| formula | space group | case | method | density of states within about 0.2 eV of the Fermi level [states/eV per atom] |
|---|---|---|---|---|
| HfTi2VSi4 | Pmm2 | at 8 GPa | WC | 0.545 |